First-principles data

Calculations on a substitutional titanium impurity at the hafnium site adjacent to a substitutional fluorine impurity at the oxygen site in HfO2 (hafnium oxide) (Pca21) (charge +2, spin 1/2, on the O site with 3 Hf at a mean 2.10 Å, about C1 symmetry, nucleus: F with 2 Hf at 2.10 to 2.22 Å and 1 Ti at 2.47 Å, part of the defect, 2.77 Å from the atom with the most spin) with r2SCAN on HSE06 geometries (remark: the electron may be partly the host's own) yield a net spin on the atom (in its Voronoi cell) of -0.002 electrons.
With HSE06+D3(BJ), we obtain for an O vacancy near the interface of amorphous HfO2 on monolayer WSe2 (HfO2 (amorphous), 2.5 Å in from interface 1, site with hafnium coordination 3, μe at the valence band top of WSe2 (monolayer), energy referred to O2 molecules) (remark: one site in one model; not checked against measurements) a formation energy (charge +1) of 4.92 eV and a formation energy (charge 0) of 6.47 eV.